Calculated properties

r2SCAN gives Na2UN3 [C2/m] an E_above_hull of 63 meV atom⁻¹, a cohesion energy of 4.49 eV atom⁻¹, a volumetric mass density of 6.22 g/cc and a spin-orbit-corrected formation energy per atom of -0.866 eV atom⁻¹. r2SCAN gives BaPd3Al2 [P6/mmm] a stiffness coefficient c11 of 143 GPa, a stiffness coefficient c12 of 59.0 GPa, a stiffness coefficient c13 of 77.9 GPa, a stiffness coefficient c33 of 178 GPa and a stiffness coefficient c44 of 43.3 GPa. r2SCAN gives Nb4Ru5Zn [P4/mmm] a stiffness coefficient c11 of 266 GPa, a stiffness coefficient c12 of 223 GPa, a stiffness coefficient c13 of 203 GPa, a stiffness coefficient c33 of 286 GPa, a stiffness coefficient c44 of 76.7 GPa and a stiffness coefficient c66 of 99.5 GPa. r2SCAN+U predicts that RbTiP2O7 [P21/c] has a density-of-states mass of conduction electrons of 4.7 mₑ, a 300 K effective density of conduction-band states NC of 2.5e+20 per cm³, a spacing of the two lowest conduction bands in the spin channel of the CBM of 0.00 eV, an energy distance to the bottom of the conduction band of opposite spin of 0.67 eV, a hole effective mass mp* of 25 mₑ and a valence band DOS mass of 9.6 mₑ. r2SCAN predicts that LaCu3Zn [I4mm] has a formation energy from the elements of -0.17 eV atom⁻¹. r2SCAN predicts that Zr5Ti [Amm2] has a volume of 22.5 Å^3/atom. r2SCAN gives Zr3Rh5Si2 [P4/mbm] a Zr 4d contribution to N(EF) in states per eV per Zr atom of 0.88, a Rh 4d contribution to N(EF) in states per eV per Rh atom of 0.42 and a Si 3p contribution to N(EF) in states per eV per Si atom of 0.30. r2SCAN gives MnRh5Zn4 [P4/mmm] a volume of 13.4 Å^3/atom. r2SCAN gives La2MgRh3Ge4 [P-4m2] a colour parameter L* of 72, an a* coordinate in CIELAB color space of 4, a b* (CIELAB color) of 4 and a CIELAB chroma C* of 6. r2SCAN+rVV10 gives Y5PTe4 [I4/mmm] a zz component of the P electric-field-gradient tensor in its principal axis system of -3.92 ×10²¹ V/m² and an electric field gradient asymmetry η at the phosphorus nucleus of 0.00. r2SCAN predicts that Ba2Ag3Ga5 [Ibam] has a Ba 5p orbital occupancy per atom of 5.9, an occupied Ba 5p band center relative to the Fermi level of -13.48 eV, an Ag 4d orbital occupancy per atom of 9.8, an occupied Ag 4d band center relative to the Fermi level of -5.07 eV, a Ga 4s orbital occupancy per atom of 1.3 and an occupied Ga 4s band center relative to the Fermi level of -6.02 eV. HSE06 predicts that Sr2ZnO3 [C2/c] has a theoretical bandgap energy of 4.17 eV. r2SCAN+U+rVV10 predicts that CeAg2CuCl8 [P-1] has a VBM-referenced center of mass of the occupied Cu 3d partial DOS of -3.56 eV, a Cl 3p orbital occupancy per atom of 5.4 and a VBM-referenced center of mass of the occupied Cl 3p partial DOS of -2.67 eV. r2SCAN predicts that Sr3In2Sn4 [C2/m] has a theoretical bandgap energy of 0.00 eV. r2SCAN+rVV10 predicts that PtAgBi6 [R-3] has a stiffness coefficient c11 of 81.3 GPa, a stiffness coefficient c12 of 58.8 GPa, a stiffness coefficient c13 of 45.5 GPa, a stiffness coefficient c33 of 40.8 GPa, a stiffness coefficient c44 of 17.9 GPa and a stiffness coefficient c14 of -3.7 GPa. r2SCAN gives Fe2Rh3 [I4/mmm] an optical dielectric constant (real part, 633 nm) of -2.8 and an ε″(633 nm) of 27. r2SCAN gives MgIn2Sn3 [Cmmm] a spectral reflectance R(λ) at 450 nm of 79 %, a spectral reflectance R(λ) at 550 nm of 80 %, a spectral reflectance R(λ) at 633 nm of 81 % and a spectral reflectance R(λ) at 650 nm of 80 %. r2SCAN+U shifted to the HSE06 gap predicts that Na3Sc3MoO8 [C2/m] has a refractive index n (λ → ∞) of 1.96, an optical dielectric constant of 3.85, a 589 nm refractive index of 2.02, a Δn (long-wavelength limit) of 0.193, an optical anisotropy Δn (589 nm) of 0.221 and an absorption threshold for vertical transitions at α = 1 μm⁻¹ of 3.47 eV. r2SCAN+rVV10 gives ordered InBr0.25Cl0.75 [Pmn21] a mean Bader charge on indium atoms of 0.73 e, a mean Bader charge on bromine atoms of -0.68 e and a mean Bader charge on chlorine atoms of -0.74 e. In the lab, SrTiO3 (cubic perovskite) shows a smallest direct gap of 3.75 eV (298 K, Gamma-Gamma). In the lab, SrTiO3 (perovskite) shows a band gap of 3.2 eV (approximate value). HSE06 predicts that SrTiO3 [P63/mmc] has a theoretical minimum direct band gap of 3.33 eV and a theoretical electronic band gap Eg with SOC included of 3.33 eV. r2SCAN predicts that Sc3Ag2In [P4/mmm] has an interband part of Im ε(ω) at a photon energy of 3 eV of 9.5 and an interband part of Im ε(ω) at a photon energy of 5 eV of 8.1. r2SCAN+U gives Ba3MnNb2O9 [P-3m1] a zz component of the Mn electric-field-gradient tensor in its principal axis system of -0.71 ×10²¹ V/m², an electric field gradient asymmetry η at the manganese nucleus of 0.03, a magnitude of CQ(Mn) of 5.63 MHz, a highest-frequency Mn NQR line of 1.69 MHz, a zz component of the Nb electric-field-gradient tensor in its principal axis system of 1.05 ×10²¹ V/m² and an electric field gradient asymmetry η at the niobium nucleus of 0.01. r2SCAN predicts that Sr3Zn4Si2 [C2/m] has a stiffness coefficient c46 of -6.0 GPa. r2SCAN gives Cs2KAuF6 [Fm-3m] a volume of 20.0 Å^3/atom.